First-principles data

r2SCAN meta-GGA gives Zn5GaAl2 (No. 71) an absorption of a small sphere in water (400 to 700 nm) of 2.9 μm²/μm³ and an absorption of a small sphere in water (700 to 1350 nm) of 0.98 μm²/μm³.
r2SCAN meta-GGA gives NiRuSi (No. 62) (remark: metallic, and in good metals electrons carry most of the heat) a bulk over shear modulus of 2.52, a longitudinal sound speed of 6.71 km/s, a transverse sound speed of 3.42 km/s, a mean sound speed of 3.83 km/s, a Debye temperature of 500 K and a minimum lattice thermal conductivity of 1.5 W/(m K).
r2SCAN meta-GGA predicts that Ba(BF4)(PF6) (No. 189) has a distance to the next valence band of 0.00 eV.
r²SCAN+SOC predicts that Hg3GeO2F6 (No. 164) has a valence spin splitting of 0.00 meV, a valence spin splitting coefficient α of 0.00 eV Å, a conduction spin splitting of 0.00 meV and a conduction spin splitting coefficient α of 0.00 eV Å.
r2SCAN meta-GGA gives Pd5GaSb (No. 123) a field gradient Vzz (Ga) of -0.96 ×10²¹ V/m², a field gradient's asymmetry (Ga) of 0.00, a quadrupole coupling size (Ga) of 3.99 MHz, a highest NQR line (Ga) of 1.99 MHz, a field gradient Vzz (Sb) of -7.46 ×10²¹ V/m² and a field gradient's asymmetry (Sb) of 0.00.
r2SCAN meta-GGA predicts that NiAsS (P213) has a wavelength (dip in reflectance) of 580 nm and a reflectance (dip in reflectance) of 42 %.
r²SCAN+U predicts that Ba3Fe2ZrO9 (No. 164) has a nearest neighbours (Fe–O) of 1.95 Å, a nearest neighbours (Zr–O) of 2.09 Å and a nearest neighbours (Ba–O) of 2.81 Å.
r2SCAN meta-GGA predicts that LaSc2Fe (P4/mmm) has a states at the Fermi level per eV per atom of its element (La 5d) of 1.47, a states at the Fermi level per eV per atom of its element (La 4f) of 0.18, a states at the Fermi level per eV per atom of its element (Sc 3d) of 0.71 and a states at the Fermi level per eV per atom of its element (Fe 3d) of 1.41.